Simulation summary

compound	space group	case	functional	remark	result	experiment
trigonal RbMgSbBr6	P312, no. 149	tellurium-for-bromine substitution, dopant: Te, 5.56%	DD-r2SCANH	-	computed gap between filled and empty levels 2.719 eV; net spin moment of the cell 1 μB; largest spin moment on one atom 0.614 μB	-
cubic rubidium hexachlorotechnetate(IV) (Rb2TcCl6)	Fm-3m, no. 225	neutral technetium vacancy, periodic cell with 36 atoms	r2SCAN+SOC	-	density of states within about 0.4 eV of the Fermi level 0.792 states/eV per atom	-
hexagonal YZrCu2Ga2(11-20) surface	P-6m2, no. 187	6.4 Å thick film	r2SCAN meta-GGA	-	surface energy 1.74 J/m²	-
Ba2ZrCrO6	I4/mmm	neutral Ba vacancy, 30-atom cell	r2SCAN meta-GGA	-	density of states within about 0.4 eV of the Fermi level 0.201 states/eV per atom; spin polarisation near the Fermi level 92.98 %; net spin moment of the cell 4 μB; largest spin moment on one atom 1.794 μB	-
wurtzite ZnTe	P63mc	-	r2SCAN meta-GGA	-	lattice constant a 4.312 Å; lattice constant c 7.100 Å	a = 4.31, c = 7.09 Å (wurtzite, 298 K)
cubic PtIn2	Fm-3m, no. 225	silicon-for-platinum substitution, dopant: Si, 12.5%	DFT (PBEsol)	-	density of states within about 0.4 eV of the Fermi level 0.367 states/eV per atom	-
rhombohedral FeCuO3(0001) surface	R-3, no. 148	18.2 Å thick film	DFT (PBEsol)	not the ground state	net moment 0.57 μB per atom	-
orthorhombic AuInTe2	Pccm, no. 49	sheet, 4 monolayers	HISS	-	electron affinity 4.34 eV	-